Simulation summary

bare Mo(110), reaction WCl5 → WCl4* + Cl*, 1.12 nm² cell by RPBE//r²SCAN+rVV10 (remark: r2SCAN+rVV10 missed its lab check on barriers; a lower path may exist; a structure isn't fully relaxed) => activation barrier relative to the adsorbed state 0.03 eV, transition-state energy relative to the separated reactants -3.51 eV
aminated m-HfO2(001) (3.8 μ-NH2 and 3.8 μ-OH per nm²), reaction N-H* + HfCl4 → N-HfCl3* + HCl, 1.06 nm² cell by rev-vdW-DF2//r²SCAN+rVV10 (remark: r2SCAN+rVV10 missed its lab check on barriers; the slab has a lower form) => activation barrier relative to the adsorbed state 1.45 eV, transition-state energy relative to the separated reactants -0.50 eV
amorphous MoO3 with an OH density of 4.1 nm⁻², as a model of native Mo oxide, reaction C6H11O* + H2 → C6H12O + H* at a full inhibitor layer of 3-hexyne (bound by hexyne + H* → C6H11*; 2.7 per nm²), 1.46 nm² cell by optB88-vdW//r²SCAN+rVV10 (remark: r2SCAN+rVV10 missed its lab check on layers' densities and losses; one patch of a glass that a learned potential made) => activation barrier relative to the adsorbed state 2.44 eV, transition-state energy relative to the separated reactants 2.29 eV, reaction energy to the adsorbed products, relative to the separated reactants 1.19 eV, reaction energy between isolated reactants and isolated products 2.01 eV, gaseous product desorption energy 0.82 eV
Ge(100) (2×1) reconstructed surface with every dimer atom capped by one H, reaction MoOCl4 → MoOCl3* + Cl*, 1.28 nm² cell by rev-vdW-DF2//r²SCAN+rVV10 (remark: r2SCAN+rVV10 missed its lab check on barriers; an electron probably moves on adsorption; the saddle may be that of another motion) => activation barrier relative to the adsorbed state 0.87 eV
Ru(0001)-(1×1)-H with H in fcc sites, reaction Hf(NEtMe)4 → C12H31HfN4* + H* (by C-H scission; Hf(NEtMe)4 = tetrakis(ethylmethylamido)hafnium), 1.01 nm² cell by r²SCAN+rVV10 (remark: this method missed its lab check on barriers; crowded by its periodic images) => activation barrier relative to the adsorbed state 1.08 eV, transition-state energy relative to the separated reactants -0.17 eV
bare W(110), reaction C6H6N* + H2O → aniline + OH* at a full inhibitor layer of aniline (bound by aniline → C6H6N* + ½ H2; 2.7 per nm²), 1.48 nm² cell by r²SCAN+rVV10 (remark: this method missed its lab check on layers' densities and losses) => activation barrier relative to the adsorbed state 0.43 eV, transition-state energy relative to the separated reactants 0.01 eV, reaction energy to the adsorbed products, relative to the separated reactants -0.98 eV, reaction energy between isolated reactants and isolated products 1.65 eV, gaseous product desorption energy 2.63 eV
bare TiN(100), reaction Ru(tmm)(CO)3 → Ru(tmm)(CO)2* + CO* (Ru(tmm)(CO)3 = tricarbonyl(trimethylenemethane)ruthenium) at a full inhibitor layer of isopropanol (bound by iPrOH → C3H7O* + ½ H2; 5.0 per nm²), less one molecule per cell,, 1.78 nm² cell by rev-vdW-DF2//r²SCAN+rVV10 (remark: not checked against measurements; from a constrained structure, not a true saddle; its electronic state is in doubt; the top may be a constrained point on the way into the layer) => activation barrier relative to the adsorbed state 1.55 eV
bare copper(100), reaction Ru(EtCp)2 → Ru(EtCp)* + EtCp* (Ru(EtCp)2 = bis(ethylcyclopentadienyl)ruthenium), 1.01 nm² cell by RPBE//r²SCAN+rVV10 (remark: r2SCAN+rVV10 missed its lab check on barriers; crowded by its periodic images) => activation barrier relative to the adsorbed state 2.63 eV
distorted cubic TaN(100), bare, reaction Ru(EtCp)2 → Ru(EtCp)* + EtCp* (Ru(EtCp)2 = bis(ethylcyclopentadienyl)ruthenium), 1.54 nm² cell by optB88-vdW//r²SCAN+rVV10 (remark: r2SCAN+rVV10 missed its lab check on barriers; a higher saddle may lie on the way; a structure isn't fully relaxed; its electronic state is in doubt; the ideal slab's distortion is peculiar to this cell; the saddle may be that of another motion) => activation barrier relative to the adsorbed state 0.84 eV, transition-state energy relative to the separated reactants -0.25 eV
a-Si3N4 with 4.3 NH2/nm² and 4.3 NH/nm², reaction C8H18O3P* + H* → C8H18 + HO3P* at a full inhibitor layer of octylphosphonic acid (bound by OctPO3H2 + NH2* → PC8H18O3* + NH3; 4.3 per nm²), 1.16 nm² cell by ωB97M-V//r²SCAN+rVV10 (remark: r2SCAN+rVV10 missed its lab check on layers' densities and losses; its edge-sharing tetrahedra may be unusually reactive; one patch of a glass that a learned potential made; the slab has a lower form) => energy barrier 3.01 eV
OH-terminated a-TiO2 (4.1 groups/nm²) following O–H* + Mo[NC(CH3)3]2[N(CH3)2]2(g) → O–Mo[NC(CH3)3]2[N(CH3)2]* + HN(CH3)2(g), reaction Mo(NtBu)2(NMe2)* + H2 → MoH(NtBu)(NHtBu)(NMe2)* (with further changes of bonds), 1.46 nm² cell by optB88-vdW//r²SCAN+rVV10 (remark: not checked against measurements; one patch of a glass that a learned potential made; other bonds change too; the precursor's own reaction is doubtful) => activation barrier relative to the adsorbed state 0.69 eV, transition-state energy relative to the separated reactants 0.56 eV, reaction energy to the adsorbed products relative to the separated reactants (annealed surface) -0.85 eV
bare (001) face of TiSi2 in the C54 structure (Strukturbericht notation), reaction C6H9* + H2O → hexyne + OH* at a full inhibitor layer of 3-hexyne (bound by hexyne → C6H9* + H*; 2.6 per nm²), 1.57 nm² cell by r²SCAN+rVV10 (remark: this method missed its lab check on layers' densities and losses; the slab has a lower form) => activation barrier relative to the adsorbed state 0.31 eV, transition-state energy relative to the separated reactants -0.05 eV, maximum barrier from a local minimum on the reaction path 0.91 eV, reaction energy to the adsorbed products, relative to the separated reactants -0.63 eV, reaction energy between isolated reactants and isolated products 1.00 eV, ΔE_r for non-interacting reactants going to non-interacting products, with the surface annealed 0.71 eV
(2×1)-reconstructed Si0.5Ge0.5(100) with each dimer atom capped by one H, reaction Ge-H* + MoF6 → Ge-MoF5* + HF, 1.22 nm² cell by r²SCAN+rVV10 (remark: this method missed its lab check on barriers; a higher saddle may lie on the way; an electron probably moves on adsorption; one random arrangement of the alloy; the path was followed in a higher electronic state) => activation barrier relative to the adsorbed state 1.44 eV
clean (111) face of CoSi2 exposing a Si-Co-Si triple layer, reaction Ru(tmm)(CO)3 → Ru(tmm)(CO)2* + CO* (with further changes of bonds; Ru(tmm)(CO)3 = tricarbonyl(trimethylenemethane)ruthenium), 1.10 nm² cell by rev-vdW-DF2//r²SCAN+rVV10 (remark: r2SCAN+rVV10 missed its lab check on barriers; a higher saddle may lie on the way; a lower path may exist; a lower, reacted state exists; includes a rearrangement of the surface; the adsorbed molecule has a nearly broken bond) => activation barrier relative to the adsorbed state 1.03 eV
amorphous SiO2 with 4.1 OH/nm², reaction O-H* + Ir(MeCp)(chd) → O-Ir(MeCp)(chd·H)* (Ir(MeCp)(chd) = (1,3-cyclohexadiene)(methylcyclopentadienyl)iridium), 1.45 nm² cell by optB88-vdW//r²SCAN+rVV10 (remark: r2SCAN+rVV10 missed its lab check on barriers; one patch of a glass that a learned potential made; the saddle may be that of another motion; the slab has a lower form) => activation barrier relative to the adsorbed state 0.79 eV, transition-state energy relative to the separated reactants -0.50 eV
H-passivated 4H-SiC(0001) with one H atom per top-layer Si, reaction Si-H* + Ru(PhEt)(Et-chd) → Si-Ru(Et-chd)(PhEt·H)* (Ru(PhEt)(Et-chd) = (1-ethyl-1,4-cyclohexadiene)(ethylbenzene)ruthenium), 0.98 nm² cell by rev-vdW-DF2//r²SCAN+rVV10 (remark: r2SCAN+rVV10 missed its lab check on barriers; a higher saddle may lie on the way; a lower path may exist; crowded by its periodic images; on the hexagonally stacked one of this polytype's two terraces) => activation barrier relative to the adsorbed state 2.57 eV
hydroxylated monoclinic ZrO2(-111) facet bearing 4.5 bridging OH groups per square nanometer, reaction C2H5O* + H2O → EtOH + OH* at a full inhibitor layer of ethanol (bound by EtOH + OH* → C2H5O* + H2O; 4.5 per nm²), 1.33 nm² cell by optB88-vdW//r²SCAN+rVV10 (remark: r2SCAN+rVV10 missed its lab check on layers' densities and losses; a lower path may exist) => activation barrier relative to the adsorbed state 0.86 eV, transition-state energy relative to the separated reactants -0.28 eV
Si(110) surface with each topmost Si atom capped by one hydrogen atom, reaction Si-H* + Hf(NEtMe)4 → Si-NEtMe* + HfH(NEtMe)3 (Hf(NEtMe)4 = tetrakis(ethylmethylamido)hafnium), 1.25 nm² cell by ωB97M-V//r²SCAN+rVV10 (remark: r2SCAN+rVV10 missed its lab check on barriers; crowded by its periodic images; from a constrained structure, not a true saddle) => activation barrier relative to the adsorbed state 1.33 eV
wurtzite CoO(0001) with 5.7 bridging OH per nm² (a model of native cobalt oxide), reaction C6H11O* + H2 → C6H12O + H* at a full inhibitor layer of 3-hexyne (bound by hexyne + H* → C6H11*; 2.8 per nm²), 1.40 nm² cell by optB88-vdW//r²SCAN+rVV10 (remark: r2SCAN+rVV10 missed its lab check on layers' densities and losses; this method nearly closes the oxide's gap) => activation barrier relative to the adsorbed state 1.05 eV, transition-state energy relative to the separated reactants 0.97 eV, reaction energy to the adsorbed products, relative to the separated reactants 0.91 eV, reaction energy between isolated reactants and isolated products 1.84 eV, ΔE_r for non-interacting reactants going to non-interacting products, with the surface annealed 1.44 eV, gaseous product desorption energy 0.93 eV
AlN(0001), with NH2 on three in four of the top Al atoms and NH3 on the rest, carrying the product of RuCpEt(CO)2 → Ru(C5H5)Et(CO)* + CO, reaction Ru(C5H5)Et(CO)* + H2 → Ru(C5H5)Et(CO)(H2) (which leaves the surface, with the co-reactant's H-H bond parted), 1.00 nm² cell by rev-vdW-DF2//r²SCAN+rVV10 (remark: not checked against measurements; the polar slab has an unscreened field; the precursor's own reaction is doubtful) => activation barrier relative to the adsorbed state 0.65 eV, transition-state energy relative to the separated reactants 0.56 eV, reaction energy to the adsorbed products, relative to the separated reactants -0.45 eV, reaction energy between isolated reactants and isolated products 0.02 eV, gaseous product desorption energy 0.47 eV
bare NiSi(010), in the setting Pnma, whose b is the shortest axis, reaction Ru(EtCp)2 → Ru(EtCp)* + EtCp* (Ru(EtCp)2 = bis(ethylcyclopentadienyl)ruthenium), 1.13 nm² cell by optB88-vdW//r²SCAN+rVV10 (remark: r2SCAN+rVV10 missed its lab check on barriers; a higher saddle may lie on the way; crowded by its periodic images; the adsorbed molecule has a nearly broken bond; the slab has a lower form) => activation barrier relative to the adsorbed state 0.37 eV
amorphous Al2O3 with 7.2 OH/nm², reaction MoCl5 → MoCl4* + Cl* at a full inhibitor layer of FC6H4NH2 (bound by FC6H4NH2 + OH* → C6H5NF* + H2O; 3.6 per nm²), 1.11 nm² cell by optB88-vdW//r²SCAN+rVV10 (remark: not checked against measurements; an unconfirmed saddle; one patch of a glass that a learned potential made; the adsorbed precursor is ionized, so this holds only at about one per cell; the slab has a lower form) => activation barrier relative to the adsorbed state 1.32 eV
amorphous WO3 with 4.1 OH per nm² (a model of tungsten's native oxide), carrying the product of O-H* + Ru(tmm)(CO)3 → O-Ru(CO)3(tmm·H)*, reaction Ru(CO)3(tmm·H)* + H2 → RuH(CO)3* + tmm·H2, 1.46 nm² cell by optB88-vdW//r²SCAN+rVV10 (remark: not checked against measurements; a higher saddle may lie on the way; an approximate top, which may be no true saddle; one patch of a glass that a learned potential made) => activation barrier relative to the adsorbed state 1.32 eV, transition-state energy relative to the separated reactants 1.21 eV
hydroxylated (0001) face of hexagonal wurtzite ZnO with OH in bridging positions at 5.6 groups per nm², reaction O-H* + MoCl5 → O-MoCl4* + HCl, 1.08 nm² cell by r²SCAN+rVV10 (remark: this method missed its lab check on barriers; a higher saddle may lie on the way; includes a rearrangement of the surface; the polar slab has an unscreened field; the saddle may be that of another motion) => activation barrier relative to the adsorbed state 1.65 eV